Simulation summary

| crystal | space group | case | functional | E_form [eV] |
|---|---|---|---|---|
| Zr2Co3Si5 | C2/c | neutral Co-on-Si antisite (site 2 of 3), 40-atom cell, from the pure elements | DFT-r2SCAN | 0.87 |